Calculated properties

## amorphous In-Ga-O with In:Ga = 2:1, O atom (neighbours In at 2.05 Å (which has 5 O), In at 2.09 Å (5 O), In at 2.19 Å (6 O); 2.8 Å from the defect) at interstitial H (charge -1; as H on metal; nearest metals Ga at 1.6 Å, In at 2.3 Å, In at 2.9 Å, In at 3.5 Å and In at 3.6 Å)
r2SCAN results
remark: not checked against measurements; a learned potential made the glass; usually not the lowest form at this charge; includes a lasting rearrangement of the glass; without the cell's charged background, about 0.2 eV higher per unit of positive charge; with the core hole its sign may differ
O 1s binding energy shift without final-state effects, relative to the O average in the defect-free film: -0.63 eV
O 1s binding energy shift in the initial-state approximation, relative to the same atom without the defect: -0.65 eV

## MoN (Pnma, no. 62), migration of the Br interstitial, Br kicks out a host N in its rest configuration, highest-energy saddle point for 3D diffusion, 6×N and 4×Mo around Br, displaced host N and Mo
r2SCAN results
energy ħω of the lower of the two Br modes transverse to the diffusion path (frozen lattice): 32 meV
energy ħω of the higher of the two Br modes transverse to the diffusion path (frozen lattice): 40 meV

## bare silicon (001) wafer surface, 2×1 reconstructed, reaction AsH3(g) → AsH2* + H* (dissociative adsorption; AsH2 goes to the As atom and H to the Si atom) at the two atoms of one dimer (bare Si and bare As), 2.36 nm² simulation cell
r2SCAN+rVV10 results
ΔZPE of reaction (separated reactants → product): 0.06 eV

## SiO₂/Si(111) stack (structure 2), Si dangling bond (backed by three O) (charge +1; 1.0 Å into the amorphous SiO2 from the interface; nearest its centre are Si at 0.0 Å, O at 1.6 Å and O at 1.6 Å) in a stack
PBEsol on HSE06 geometries results
remark: atoms' shifts narrowly missed their lab check; one small model of the interface
defect-induced Si 2p BE shift in the initial-state approximation (one atom, 0.0 Å from the defect center): 2.13 eV
initial-state ΔBE(O 1s) due to the defect (single atom, lower ΔBE of 2 site types 1.6 Å from defect center): 0.91 eV
mean initial-state O 1s core-electron binding energy shift (ΔCEBE) induced by the defect on 2 atoms lying 1.6 Å from its centre, the higher in value of 2 classes at that radius: 1.09 eV
defect-induced O 1s BE shift in the initial-state approximation (one atom, 1.8 Å from the defect center): 2.72 eV
initial-state ΔBE(Si 2p) due to the defect (single atom, lower ΔBE of 2 site types 3.0 Å from defect center): 0.42 eV
defect-induced initial-state Si 2p binding-energy shift for one atom 3.0 Å from the defect center (higher-valued of 2 site types at that distance): 1.26 eV

## reaction 3.362 W(s) + CH3CH(CH3)OH(g) → 0.02128 W17O47(s) + 3 WC(s) + 4 H2(g)
r2SCAN+rVV10//rev-vdW-DF2 results
remark: not checked against measurements
reaction energy from total electronic energies: -0.80 eV
free energy change of the reaction at 200 °C, 1 bar of each gas: -3.05 eV
free energy change of the reaction at 300 °C, 1 bar of each gas: -3.33 eV
free energy change of the reaction at 400 °C, 1 bar of each gas: -3.62 eV

## non-crystalline In–Ga–Zn oxide with [In]:[Ga]:[Zn] = 2:1:3, O atom (neighbours Ga at 1.93 Å (which has 5 O), Zn at 1.96 Å (4 O), Zn at 2.07 Å (5 O), In at 2.30 Å (6 O)), quenched, defect-free, sample ID 5, 1 eV broadening applied, energy calibrant: measured ZnO peak
r2SCAN with a full core hole results
remark: such values missed their lab check; a learned potential made the glass
photon energy at which the O K-edge absorption cross section first reaches 0.25 Mb: 532.09 eV
O K-edge XAS centroid (528–548 eV): 538.68 eV
photon energy of the 1st of 4 absorption maxima at the oxygen K edge: 534.0 eV
position of the 2nd of 4 oxygen K-edge absorption peaks: 537.5 eV
energy of the 3rd of 4 absorption maxima at the oxygen K edge: 539.8 eV
photon energy of the 4th of 4 absorption maxima at the oxygen K edge: 543.4 eV

## AlRh (Pm-3m, no. 221), Sc diffusing by the vacancy mechanism, Al-substitutional, in a pair with V_Al, rich limits at Δμ_i = 0 or zero vacancy formation energy, whichever is reached first, without other compounds
PBEsol on r2SCAN geometries results
remark: the same calculation in r2SCAN missed its lab check; diffusion in real samples may be far faster
diffusion activation energy at the equilibrium vacancy concentration under Rh-rich conditions: 2.24 eV
diffusion activation energy at the equilibrium vacancy concentration under Al-rich conditions: 4.18 eV

## O interstitial at the SiO₂/Si₀.₅Ge₀.₅(001) interface (Si₀.₅Ge₀.₅ strained to Si), 1.7 Å into the Si0.5Ge0.5 from interface 1, bonded to 2 Si at charge 0, bonded to 3 Si at charge -2, Fermi level at the VBM of Si0.5Ge0.5, against O2 molecules
r2SCAN results
remark: one site in one model; not checked against measurements
E^f (q = 0): -4.52 eV

## initially clean Si(111)-(2×2) adatom–rest-atom surface after adsorption of 11.7 Br atoms per nm², removal of one surface atom as SiBr2(g), in-plane supercell area: 1.53 nm2
rev-vdW-DF2//r2SCAN+rVV10 results
remark: not checked against measurements; a rebuilt layer, which a real surface needn't reach; an upper bound; this coverage is unstable against its neighbours, or a lower structure was missed
removal energy at the easiest site found, with any ligands taken from the surface: 0.84 eV

## ZrHfO₄ (Pc, no. 7), Sr_{Hf}–C_{O} center, polar o-phase, (001) planes stacked Hf/Zr/Hf/Zr, q = -1, spin state S = 1/2, O site with a first shell of 2 Hf + 1 Zr at d_avg = 2.11 Å, local symmetry ~C1
HSE06 results
sum of C atomic spin populations: 0.70 electrons
sum of Hf atomic spin populations: 0.04 electrons
sum of O atomic spin populations: 0.23 electrons
sum of Sr atomic spin populations: 0.01 electrons
sum of Zr atomic spin populations: 0.02 electrons

## freestanding 1T-PtS₂ monolayer with one N adatom
rev-vdW-DF2 results
remark: the same atoms are lower as another defect; not checked against measurements
E^f[D^0] with N₂(g) as the reservoir: 2.47 eV

## non-crystalline In–Ga–Zn oxide with [In]:[Ga]:[Zn] = 1:3:6, Zn atom (bonded to 4 O; 3.13 Å from the defect) at an O vacancy (charge +2; the missing O was bonded to 3 In and 1 Zn; nearest metals Zn at 2.4 Å, In at 2.4 Å, In at 2.5 Å, In at 2.7 Å and In at 2.9 Å)
HSE06 on r2SCAN geometries results
remark: such values missed their lab check; a learned potential made the glass; includes a lasting rearrangement of the glass
C_Q(⁶⁷Zn): 26.3 MHz